Calculations on the reaction Hf(NO3)4 → HfN4O12* (with its ring open) at a full inhibitor layer of acetic acid (bound by AcOH → C2H3O2* + ½ H2; 7.6 per nm²), less one molecule per cell, on bare ruthenium(0001) (1.57 nm² of surface per supercell) with rev-vdW-DF2//r²SCAN+rVV10 (remark: not checked against measurements) yield a final-state energy with products adsorbed, relative to reactants at infinite separation of -1.72 eV.
Calculations on CH3OH(a) → CH3(a) + OH(a) on bromine-precovered molybdenum (110) at 6.2 Br nm⁻² (slab area 1.12 × 10⁻¹⁴ cm² per cell) with r²SCAN+rVV10//rev-vdW-DF2 (remark: not checked against measurements) yield a ΔE_rxn (species adsorbed separately) of -1.52 eV.